Simulation summary

crystal & symmetry & system & theory & remark & result \\
\hline
AlN & - & point defect Si$_{i}$, defect charge +4, concentration 1e20 cm⁻³, carrier-phonon scattering not included & HSE06 (partly with r2SCAN force constants) + T-matrix and Boltzmann transport & the same calculation in r2SCAN missed its lab check on dopants that give free carriers; the defect's scattering is probably a little low; rough, as an atom is too loosely held to be harmonic & average phonon-defect scattering rate at 2 THz due to force-constant changes only 10 ns⁻¹; average phonon-defect scattering rate at 3 THz due to force-constant changes only 14 ns⁻¹; average phonon-defect scattering rate at 4 THz due to force-constant changes only 130 ns⁻¹; average phonon-defect scattering rate at 6 THz due to force-constant changes only 150 ns⁻¹; average phonon-defect scattering rate at 8 THz due to force-constant changes only 200 ns⁻¹; average phonon-defect scattering rate at 12 THz due to force-constant changes only 320 ns⁻¹ \\
ZnInGaO$_4$ & R3m & point defect As$_{Zn}$, modeled as ordered, q = +1 defects at 1E20/cm³, no phonon scattering by electrons or holes & PBEsol (partly with r2SCAN force constants) + T-matrix and Boltzmann transport & the same calculation in r2SCAN missed its lab check on dopants that give free carriers; the defect's scattering is probably a little low; the real, disordered material conducts heat much less well; rough, as it relaxed to another structure than r2SCAN's; that move may be an artifact of one k-point & average phonon-defect scattering rate at 0.5 THz due to force-constant changes only 0.21 ns⁻¹; average phonon-defect scattering rate at 1 THz due to force-constant changes only 5.3 ns⁻¹; average phonon-defect scattering rate at 1.5 THz due to force-constant changes only 100 ns⁻¹; average phonon-defect scattering rate at 2 THz due to force-constant changes only 170 ns⁻¹; average phonon-defect scattering rate at 3 THz due to force-constant changes only 66 ns⁻¹; average phonon-defect scattering rate at 4 THz due to force-constant changes only 53 ns⁻¹ \\
β-SiC & - & point defect W$_{C}$, q = +2, W relaxed off-site, no electron–phonon scattering, defect density 1e20 cm⁻³ & PBEsol (partly with r2SCAN force constants) + T-matrix and Boltzmann transport & the same calculation in r2SCAN missed its lab check on dopants that give free carriers; the defect's scattering is probably a little low; from a small supercell, whose images affect the defect strongly & average phonon-defect scattering rate at 2 THz due to force-constant changes only 0.34 ns⁻¹; average phonon-defect scattering rate at 3 THz due to force-constant changes only 2.1 ns⁻¹; average phonon-defect scattering rate at 4 THz due to force-constant changes only 9.2 ns⁻¹; average phonon-defect scattering rate at 6 THz due to force-constant changes only 190 ns⁻¹; average phonon-defect scattering rate at 8 THz due to force-constant changes only 180 ns⁻¹; average phonon-defect scattering rate at 12 THz due to force-constant changes only 140 ns⁻¹ \\
MgO & - & point defect B$_{Mg}$, q = -1, B relaxed off-site, no electron–phonon scattering, defect density 1e20 cm⁻³ & HSE06 (partly with r2SCAN force constants) + T-matrix and Boltzmann transport & the same calculation in r2SCAN missed its lab check on dopants that give free carriers; the defect's scattering is probably a little low & average phonon-defect scattering rate at 2 THz due to force-constant changes only 1.2 ns⁻¹; average phonon-defect scattering rate at 3 THz due to force-constant changes only 9.9 ns⁻¹; average phonon-defect scattering rate at 4 THz due to force-constant changes only 130 ns⁻¹; average phonon-defect scattering rate at 6 THz due to force-constant changes only 200 ns⁻¹; average phonon-defect scattering rate at 8 THz due to force-constant changes only 170 ns⁻¹; average phonon-defect scattering rate at 12 THz due to force-constant changes only 210 ns⁻¹ \\
GaP & - & point defect Cl$_{P}$, defect charge +2, concentration 1e20 cm⁻³, carrier-phonon scattering not included & r2SCAN + T-matrix and Boltzmann transport & this method missed its lab check on dopants that give free carriers; the defect's scattering is probably a little low & average phonon-defect scattering rate at 0.5 THz due to force-constant changes only 0.027 ns⁻¹; average phonon-defect scattering rate at 1 THz due to force-constant changes only 0.55 ns⁻¹; average phonon-defect scattering rate at 1.5 THz due to force-constant changes only 4.7 ns⁻¹; average phonon-defect scattering rate at 2 THz due to force-constant changes only 48 ns⁻¹; average phonon-defect scattering rate at 3 THz due to force-constant changes only 47 ns⁻¹ \\
alpha-Al2O3 & R-3c & Zr on Al's site, charge +1, no free-carrier scattering, 1e20 defects/cm³ & r2SCAN + T-matrix and Boltzmann transport & this method missed its lab check on dopants that give free carriers; the defect's scattering is probably a little low & average phonon-defect scattering rate at 2 THz due to force-constant changes only 0.48 ns⁻¹; average phonon-defect scattering rate at 3 THz due to force-constant changes only 2.8 ns⁻¹; average phonon-defect scattering rate at 4 THz due to force-constant changes only 12 ns⁻¹; average phonon-defect scattering rate at 6 THz due to force-constant changes only 150 ns⁻¹; average phonon-defect scattering rate at 8 THz due to force-constant changes only 120 ns⁻¹; average phonon-defect scattering rate at 12 THz due to force-constant changes only 120 ns⁻¹ \\
Ge & - & point defect Si$_{i}$, electrically neutral, 1x10^20 defects/cc & r2SCAN + T-matrix and Boltzmann transport & this method missed its lab check & average phonon-defect scattering rate at 0.5 THz due to force-constant changes only 0.11 ns⁻¹; average phonon-defect scattering rate at 1 THz due to force-constant changes only 2.9 ns⁻¹; average phonon-defect scattering rate at 1.5 THz due to force-constant changes only 99 ns⁻¹; average phonon-defect scattering rate at 2 THz due to force-constant changes only 100 ns⁻¹; average phonon-defect scattering rate at 3 THz due to force-constant changes only 86 ns⁻¹; average phonon-defect scattering rate at 4 THz due to force-constant changes only 42 ns⁻¹ \\
ZnO & - & point defect F$_{i}$, defect charge -1, concentration 1e20 cm⁻³, carrier-phonon scattering not included & PBEsol (partly with r2SCAN force constants) + T-matrix and Boltzmann transport & the same calculation in r2SCAN missed its lab check on dopants that give free carriers; the defect's scattering is probably a little low & average phonon-defect scattering rate at 1.5 THz due to force-constant changes only 2.1 ns⁻¹; average phonon-defect scattering rate at 2 THz due to force-constant changes only 6.2 ns⁻¹; average phonon-defect scattering rate at 3 THz due to force-constant changes only 40 ns⁻¹; average phonon-defect scattering rate at 4 THz due to force-constant changes only 55 ns⁻¹ \\